Calculated properties

formula; space group; case; functional; remark; result
Al5As3S3; Pmm2; O on As's site, site 1c at 0.5 0 0.26; r2SCAN with HSE06 band edges; further charges may be stable; "transition level above valence band (+1/-1) 1.40 eV; transition level below conduction band (+1/-1) 0.90 eV"
monoclinic MgZn₂Se₃; Cc; F atom occupying a Se lattice site (F(Se)), crystallographic site 4a located at 0.37, 0.41, 0.12; HSE06; -; "transition level above valence band (+1/-1) 2.29 eV; transition level below conduction band (+1/-1) 0.49 eV"
Ba3Al4O9; P-1; interstitial H; DD-RSH-CAM; -; "transition level above valence band (+1/-1) 5.09 eV; transition level below conduction band (+1/-1) 2.38 eV"
tetragonal Pb₄Zr₃TiO₁₂; I4mm; O-site vacancy (V(O)), on the 8d position, fractional coordinates 0.24, 0, 0.82; r2SCAN with HSE06 band edges; "further charges may be stable; The perfect crystal gains by a distortion that a defect or a carrier set off in the larger supercell, so it is probably unstable at 0 K, and these numbers are for the undistorted form"; "transition level above valence band (+2/0) 2.67 eV; transition level below conduction band (+2/0) 0.61 eV"
orthorhombic Mg₂GeO₄; Pnma; Ge self-interstitial (Geᵢ); DD-RSH-CAM; -; "transition level above valence band (+2/0) 5.87 eV; transition level below conduction band (+2/0) 1.75 eV"
rhombohedral ordered ZnSe₀.₅S₀.₅; R3m; Se-site vacancy (V(Se)); DD-RSH-CAM; -; "transition level above valence band (+2/0) 1.57 eV; transition level below conduction band (+2/0) 1.67 eV; transition level above valence band (0/-2) 3.02 eV; transition level below conduction band (0/-2) 0.21 eV"
monoclinic CsSbPo₂; P2₁/c; Tm atom occupying a Sb lattice site (Tm(Sb)); HSE06; "further charges may be stable; 4f levels left out"; "transition level above valence band (+2/0) 0.12 eV; transition level below conduction band (+2/0) 0.63 eV"
Li2GeF6; P42/mnm; F vacancy, site 4f at 0.28 0.28 0; HSE06; -; "transition level above valence band (+1/0) 5.73 eV; transition level below conduction band (+1/0) 3.08 eV; transition level above valence band (0/-1) 6.00 eV; transition level below conduction band (0/-1) 2.81 eV"